## hexagonal Mg$_{3}$PdAl$_{3}$Si$_{2}$ in P$\bar{6}$2m, #189
r²SCAN results
average net Bader charge per Mg atom: 1.62 e
average net Bader charge per Pd atom: -3.58 e
average net Bader charge per Al atom: 1.45 e
average net Bader charge per Si atom: -2.80 e

## FePO4 in I-4
r²SCAN+U results
density-of-states mass of conduction electrons: 28 m0
N$_{C}$ (300 K): 3.8e+21 cm^-3
energy offset of the next same-spin conduction band: 0.00 eV
effective mass (holes): 20 m0
hole DOS effective mass: 16 m0
VB effective density of states at 300 K: 1.7e+21 cm^-3